Q: What does GGA-PBEsol give for wurtzite BeO with Mg on 41.7% of the cation sites (stress-free, one quasi-random Be28Mg20O48 cell, single domain) (remark: not checked against measurements; uncertain, as one strain is very soft)?
A: The d33 is 17.0 pm/V, the d31 is -7.2 pm/V and the d15 is -2.8 pm/V.

Task: estimate the LDA result for polar orthorhombic (Pca21) Hf0.5Zr0.5O2 with Ga on 6.25% of the cation sites and F on 3.12% of the anion sites (stress-free, one quasi-random Hf15Zr15Ga2O62F2 cell, single domain, axis 1 the long one and 3 along the polarization as counted from fluorite) (remark: not checked against measurements).
Answer: d33 -2.7 pm/V, d31 -2.9 pm/V, d32 -2.0 pm/V, d15 -4.8 pm/V, d24 9.7 pm/V and effective thin-film piezoelectric constant d33,f, clamped in plane, along c -4.25 pm/V

Task: estimate the GGA-PBEsol result for polar o-HfO₂ co-doped on the cation sublattice with In (3.12%) and Ta (3.12%) (mechanically free, single Hf₃₀InTaO₆₄ SQS, monodomain, long axis as 1, polarization as 3, sign of P taken from the fluorite reference) (remark: not checked against measurements).
Answer: d33 -2.0 pm/V, d31 -3.1 pm/V, d32 -1.7 pm/V, d15 -2.7 pm/V, d24 7.5 pm/V and effective thin-film piezoelectric constant d33,f, clamped in plane, along c -3.49 pm/V

Q: What does r2SCAN+rVV10 give for AlN (wurtzite), B content 25% of all cation sites, B in alternate (0001) layers only (no applied stress or strain, Al₃₆B₁₂N₄₈ cell, mono-domain) (remark: this method missed its lab check)?
A: The d33 is 4.5 pm/V, the d31 is -1.7 pm/V, the d15 is -1.5 pm/V and the effective thin-film piezoelectric constant d33,f, clamped in plane, along c is 3.52 pm/V.

Task: estimate the HSE result for vacancy-compensated Cd-doped Pca2₁ ZrO₂, Cd on 9.38% of cation sites and vacancies on 4.69% of O sites (mechanically free, single Zr₂₉Cd₃O₆₁ SQS, monodomain, long axis as 1, polarization as 3, sign of P taken from the fluorite reference) (remark: not checked against measurements; the polar phase is strongly distorted).
Answer: d33 2.7 pm/V, d31 3.6 pm/V, d32 -4.0 pm/V, d15 6.6 pm/V, d24 11.5 pm/V and effective thin-film piezoelectric constant d33,f, clamped in plane, along c 2.14 pm/V

Q: What does HSE give for zinc- and titanium-codoped wurtzite GaN, with 12.5% and 12.5% of cation sites occupied, respectively (zero external stress, random alloy modelled by one Ga₃₆Zn₆Ti₆N₄₈ SQS, no domain walls) (remark: the same calculation in r2SCAN+rVV10 missed its lab check)?
A: The d33 is 3.9 pm/V, the d31 is -1.7 pm/V, the d15 is -2.4 pm/V and the effective thin-film piezoelectric constant d33,f, clamped in plane, along c is 2.72 pm/V.

Task: estimate the r2SCAN+rVV10 result for Mg-doped wurtzite ZnO with Mg on 41.7% of cation sites (zero external stress, random alloy modelled by one Zn₂₈Mg₂₀O₄₈ SQS, no domain walls) (remark: this method missed its lab check).
Answer: d33 16.4 pm/V, d31 -7.4 pm/V, d15 -10.7 pm/V and effective thin-film piezoelectric constant d33,f, clamped in plane, along c 7.90 pm/V

Q: What does LDA give for polar orthorhombic (Pca21) ZrO2 with Te on 12.5% of the cation sites (stress-free, one quasi-random Zr28Te4O64 cell, single domain, axis 1 the long one and 3 along the polarization as counted from fluorite) (remark: not checked against measurements)?
A: The d33 is -1.7 pm/V, the d31 is -1.9 pm/V, the d32 is -2.1 pm/V, the d15 is -3.6 pm/V, the d24 is 7.7 pm/V and the effective thin-film piezoelectric constant d33,f, clamped in plane, along c is -3.19 pm/V.

Task: estimate the LDA result for layer-ordered wurtzite AlN with B on 8.33% of cation sites, filling one basal plane after the next adjacent one (no applied stress or strain, Al₄₄B₄N₄₈ cell, mono-domain) (remark: the same calculation in r2SCAN+rVV10 missed its lab check).
Answer: d33 5.8 pm/V, d31 -2.4 pm/V, d15 -2.7 pm/V and effective thin-film piezoelectric constant d33,f, clamped in plane, along c 4.31 pm/V

Q: What does r²SCAN give for magnesium- and silicon-codoped wurtzite Al₀.₇₅Sc₀.₂₅N, with 2.08% and 2.08% of cation sites occupied, respectively (zero external stress, random alloy modelled by one Al₃₄Sc₁₂SiMgN₄₈ SQS, no domain walls) (remark: the same calculation in r2SCAN+rVV10 missed its lab check)?
A: The d33 is 13.1 pm/V, the d31 is -4.9 pm/V, the d15 is -2.6 pm/V and the effective thin-film piezoelectric constant d33,f, clamped in plane, along c is 8.27 pm/V.

Task: estimate the GGA-PBEsol result for polar orthorhombic Hf₀.₅Zr₀.₅O₂ whose cation sites are 12.5% Gd and 6.25% Ti, with 3.12% of the O sites vacant to compensate (mechanically free, single Hf₁₃Zr₁₃Gd₄Ti₂O₆₂ SQS, monodomain, long axis as 1, polarization as 3, sign of P taken from the fluorite reference) (remark: not checked against measurements; the polar phase is strongly distorted).
Answer: d33 -1.3 pm/V, d31 -0.8 pm/V, d32 -0.8 pm/V, d15 0.8 pm/V, d24 10.7 pm/V and effective thin-film piezoelectric constant d33,f, clamped in plane, along c -1.81 pm/V

Task: estimate the GGA-PBEsol result for polar orthorhombic (Pca21) ZrO2 with N on 6.25% of the anion sites and compensating vacancies on 3.12% of the O sites (stress-free, Zr32O58N4 cell, single domain, axis 1 the long one and 3 along the polarization as counted from fluorite) (remark: not checked against measurements; the polar phase is strongly distorted; a more distorted form of the stress-free polar phase is lower).
Answer: d33 -0.2 pm/V, d31 -0.1 pm/V, d32 -2.0 pm/V, d15 1.5 pm/V, d24 15.6 pm/V and effective thin-film piezoelectric constant d33,f, clamped in plane, along c -0.90 pm/V

Q: What does GGA-PBEsol give for polar o-HfO₂ co-doped on the cation sublattice with Ca (3.12%) and Nb (6.25%) (mechanically free, single Hf₂₉Nb₂CaO₆₄ SQS, monodomain, long axis as 1, polarization as 3, sign of P taken from the fluorite reference) (remark: not checked against measurements)?
A: The d33 is -1.9 pm/V, the d31 is -3.1 pm/V, the d32 is -1.9 pm/V, the d15 is -2.5 pm/V, the d24 is 8.4 pm/V and the effective thin-film piezoelectric constant d33,f, clamped in plane, along c is -3.46 pm/V.

Task: estimate the r²SCAN result for magnesium- and hafnium-codoped wurtzite Al₀.₆₇Sc₀.₃₃N, with 4.17% and 4.17% of cation sites occupied, respectively (zero external stress, random alloy modelled by one Al₂₈Sc₁₆Hf₂Mg₂N₄₈ SQS, no domain walls) (remark: the same calculation in r2SCAN+rVV10 missed its lab check).
Answer: d33 26.4 pm/V, d31 -9.5 pm/V, d15 -2.2 pm/V and effective thin-film piezoelectric constant d33,f, clamped in plane, along c 13.45 pm/V

Q: What does r²SCAN give for wurtzite-phase GaN in which 2.08% vacancies on the cation sublattice are compensated by 2.08% vacancies on the nitrogen sublattice (no applied stress or strain, Ga₄₇N₄₇ cell, mono-domain) (remark: not checked against measurements)?
A: The d33 is 2.7 pm/V, the d31 is -1.5 pm/V, the d15 is -3.3 pm/V and the effective thin-film piezoelectric constant d33,f, clamped in plane, along c is 1.96 pm/V.

Q: What does GGA-PBEsol give for zinc- and silicon-codoped wurtzite Al₀.₇₅Sc₀.₂₅N, with 8.33% and 8.33% of cation sites occupied, respectively (zero external stress, random alloy modelled by one Al₂₈Sc₁₂Si₄Zn₄N₄₈ SQS, no domain walls) (remark: the same calculation in r2SCAN+rVV10 missed its lab check)?
A: The d33 is 16.2 pm/V, the d31 is -6.1 pm/V, the d15 is -3.4 pm/V and the effective thin-film piezoelectric constant d33,f, clamped in plane, along c is 9.65 pm/V.

Q: What does LDA give for Si/C co-substituted wurtzite AlN (8.33% of cation sites Si, 8.33% of anion sites C) (zero external stress, random alloy modelled by one Al₄₄Si₄C₄N₄₄ SQS, no domain walls) (remark: the same calculation in r2SCAN+rVV10 missed its lab check)?
A: The d33 is 6.0 pm/V, the d31 is -2.5 pm/V, the d15 is -2.9 pm/V and the effective thin-film piezoelectric constant d33,f, clamped in plane, along c is 4.56 pm/V.

Task: estimate the HSE result for magnesium- and silicon-codoped wurtzite AlN, with 8.33% and 8.33% of cation sites occupied, respectively (zero external stress, random alloy modelled by one Al₄₀Mg₄Si₄N₄₈ SQS, no domain walls) (remark: the same calculation in r2SCAN+rVV10 missed its lab check).
Answer: d33 5.5 pm/V, d31 -2.3 pm/V, d15 -2.7 pm/V and effective thin-film piezoelectric constant d33,f, clamped in plane, along c 4.18 pm/V

Q: What does LDA give for polar o-ZrO₂ co-doped on the cation sublattice with Sc (3.12%) and Ta (3.12%) (mechanically free, single Zr₃₀ScTaO₆₄ SQS, monodomain, long axis as 1, polarization as 3, sign of P taken from the fluorite reference) (remark: not checked against measurements)?
A: The d33 is -3.4 pm/V, the d31 is -0.9 pm/V, the d32 is -2.8 pm/V, the d15 is -2.1 pm/V, the d24 is 8.9 pm/V and the effective thin-film piezoelectric constant d33,f, clamped in plane, along c is -4.70 pm/V.

Task: estimate the LDA result for polar orthorhombic (Pca21) ZrO2 with Y on 3.12% of the cation sites, Sc on 3.12% of the cation sites and compensating vacancies on 1.56% of the O sites (stress-free, one quasi-random Zr30YScO63 cell, single domain, axis 1 the long one and 3 along the polarization as counted from fluorite) (remark: not checked against measurements).
Answer: d33 -3.3 pm/V, d31 0.0 pm/V, d32 -2.8 pm/V, d15 -1.4 pm/V, d24 9.8 pm/V and effective thin-film piezoelectric constant d33,f, clamped in plane, along c -4.28 pm/V

Q: What does r²SCAN give for Ca/O co-substituted wurtzite AlN (4.17% of cation sites Ca, 4.17% of anion sites O) (zero external stress, random alloy modelled by one Al₄₆Ca₂N₄₆O₂ SQS, no domain walls) (remark: the same calculation in r2SCAN+rVV10 missed its lab check)?
A: The d33 is 6.0 pm/V, the d31 is -2.4 pm/V, the d15 is -2.8 pm/V and the effective thin-film piezoelectric constant d33,f, clamped in plane, along c is 4.47 pm/V.

Task: estimate the GGA-PBEsol result for O-doped wurtzite GaN with O on 12.5% of anion sites and charge-compensating vacancies on 4.17% of cation sites (no applied stress or strain, Ga₄₆N₄₂O₆ cell, mono-domain) (remark: the same calculation in r2SCAN+rVV10 missed its lab check).
Answer: d33 3.0 pm/V, d31 -1.6 pm/V, d15 -3.6 pm/V and effective thin-film piezoelectric constant d33,f, clamped in plane, along c 2.23 pm/V

Q: What does GGA-PBEsol give for La-doped wurtzite AlN with La on 16.7% of cation sites (zero external stress, random alloy modelled by one Al₄₀La₈N₄₈ SQS, no domain walls) (remark: the same calculation in r2SCAN+rVV10 missed its lab check)?
A: The d33 is 7.2 pm/V, the d31 is -3.5 pm/V, the d15 is -8.1 pm/V and the effective thin-film piezoelectric constant d33,f, clamped in plane, along c is 4.65 pm/V.

Q: What does HSE give for wurtzite AlN with B on 16.7% of the cation sites, with the dopants filling adjacent basal planes in turn (stress-free, Al40B8N48 cell, single domain) (remark: the same calculation in r2SCAN+rVV10 missed its lab check)?
A: The d33 is 5.3 pm/V, the d31 is -2.1 pm/V, the d15 is -2.9 pm/V and the effective thin-film piezoelectric constant d33,f, clamped in plane, along c is 4.13 pm/V.